First-principles data

Task: estimate the r2SCAN meta-GGA result for NbMo3N (P4/nmm, no. 129) (spin-orbit: if heavy).
Answer: r2SCAN electron-phonon resistivity at room temperature in the lowest-resistivity direction, including any SOC correction 9.67 uOhm cm, resistivity along the most resistive direction divided by that along the least resistive (r²SCAN, any spin-orbit correction included) 6.66, phonon-limited electrical resistivity at 77 K from the Ziman formula 1.61 uOhm cm, relative increase in electron-phonon resistivity with temperature at room temperature in r²SCAN (spin-orbit correction included, if any) 0.389 % per K, τ_Drude (300 K, r2SCAN, SOC-corrected where applicable) 18.3 fs and r2SCAN plasma energy including any spin-orbit correction 4.45 eV

Task: estimate the r2SCAN meta-GGA result for MgAg7 (Fm-3m, no. 225) (spin-orbit: if heavy).
Answer: r2SCAN electron-phonon resistivity at room temperature in the lowest-resistivity direction, including any SOC correction 2.78 uOhm cm, resistivity along the most resistive direction divided by that along the least resistive (r²SCAN, any spin-orbit correction included) 1.00, r2SCAN Ziman electron-phonon resistivity at 77 K, SOC-corrected where applicable 0.53 uOhm cm, relative increase in electron-phonon resistivity with temperature at room temperature in r²SCAN (spin-orbit correction included, if any) 0.350 % per K, τ_Drude (300 K, r2SCAN, SOC-corrected where applicable) 24.0 fs and r2SCAN plasma energy including any spin-orbit correction 8.57 eV

Task: estimate the r2SCAN meta-GGA result for Fe4AlSi3 (Im-3m, no. 229) (spin-orbit: if heavy).
Answer: r2SCAN electron-phonon resistivity at room temperature in the lowest-resistivity direction, including any SOC correction 4.14 uOhm cm, resistivity along the most resistive direction divided by that along the least resistive (r²SCAN, any spin-orbit correction included) 1.00, r2SCAN Ziman electron-phonon resistivity at 77 K, SOC-corrected where applicable 0.25 uOhm cm, relative increase in electron-phonon resistivity with temperature at room temperature in r²SCAN (spin-orbit correction included, if any) 0.442 % per K, τ_Drude (300 K, r2SCAN, SOC-corrected where applicable) 53.3 fs and r2SCAN plasma energy including any spin-orbit correction 4.71 eV

Task: estimate the r2SCAN meta-GGA result for Cu2Zn2Ga (P-3m1, no. 164) (spin-orbit: if heavy).
Answer: r2SCAN electron-phonon resistivity at room temperature in the lowest-resistivity direction, including any SOC correction 5.54 uOhm cm, resistivity along the most resistive direction divided by that along the least resistive (r²SCAN, any spin-orbit correction included) 1.73, r2SCAN Ziman electron-phonon resistivity at 77 K, SOC-corrected where applicable 1.18 uOhm cm, relative increase in electron-phonon resistivity with temperature at room temperature in r²SCAN (spin-orbit correction included, if any) 0.353 % per K, τ_Drude (300 K, r2SCAN, SOC-corrected where applicable) 14.0 fs and r2SCAN plasma energy including any spin-orbit correction 7.37 eV